compound & symmetry & case & theory & result \\
\hline
rhombohedral SbBr3 & R3c & - & r2SCAN+D3 & conduction-band effective mass 0.85 m₀ \\
orthorhombic Sr2LaNi intermetallic & Cmcm & - & linear response in PBEsol & total EPC strength 0.42 \\
orthorhombic BiI3 (bismuth iodide) & Cmcm & - & r2SCAN+D4 & magnetic moment per atom 0.0 μB/atom \\
rhombohedral ZnCN2 & R-3m & - & HSE06 & computed smallest direct gap 4.72 eV; mass density 4.07 g/cm³; energy relative to the most stable decomposition products 83 meV per atom \\
orthorhombic RbSn3As3 (rubidium tin arsenide) & Pnma & - & r2SCAN+rVV10 & computed Kane parameter E_p for the transition across the lowest direct bandgap 0.01 eV \\
CdAlS2 & C2/m & - & r2SCAN+D4 & formation enthalpy -0.9 eV atom⁻¹ \\
BaIr2Al9 & P6/mmm & element: Al & PBEsol, harmonic & softest optical mode frequency at q = 0 in GGA-PBEsol (negative if unstable) 34 cm^-1; PBEsol maximum zone-center phonon frequency without the nonanalytic term 522 cm^-1; minimum phonon wavenumber over wave vectors that double the unit cell (DFT-PBEsol, negative when imaginary) 45 cm^-1; PBEsol minimum phonon frequency ω_min (negative if imaginary, otherwise set to 0) 0 cm^-1; highest phonon frequency calculated with PBEsol 538 cm^-1; average phonon frequency (PBEsol) 214 cm^-1 \\
BaMn2As2 & I4/mmm & - & r2SCAN+rVV10 & maximum eigenvalue of the hole effective-mass tensor 1.88 m₀; energy separation between the highest and second-highest valence bands at the VBM k-point 0.21 eV; minimum interband spacing to the next-higher band over near-edge electron states 0.05 eV; closest approach in energy of the top valence band to the next lower band around the VBM 0.11 eV \\
orthorhombic Cs2LiF3 (cesium lithium fluoride) & Cmcm & - & r2SCAN & magnetic moment per atom 0.0 μB/atom \\
BaP2O6 & P212121 & - & DD-RSH-CAM with spin-orbit coupling & computed difference between the lowest direct and fundamental band gaps (E_dir − E_g) in DD-RSH-CAM 0.00 eV \\
LiGaTeS & Pna21 & - & HSE06 & computed VBM–CBM gap 3.0 eV \\
HfPI & Pmmn & - & r2SCAN+D4 & formation enthalpy -1.1 eV atom⁻¹ \\